{"compound": "Na2SrSiO4", "space_group": "I-42m", "method": "evGW@r2SCAN", "computed Eg^dir [eV]": 7.939}